compound & symmetry & theory & remark & result \\
\hline
Na2AgTiF7 & Cm, #8 & DFT-HSE06 & doubtful: it includes the strain energy of another functional's geometry & energy of mixing from Ag3TiF7 and Na3TiF7 in the R3m structure -1.550 meV/atom \\
ordered LaSe0.75S0.25 & Pm-3m, #221 & DFT-PBEsol & - & shear modulus (Hill average) 37.69 GPa; Young's modulus (Hill average) 97.79 GPa; elastic constant C11 201.2 GPa; elastic constant C12 20.06 GPa; elastic constant C44 18.99 GPa; Poisson's ratio (Hill average) 0.297 \\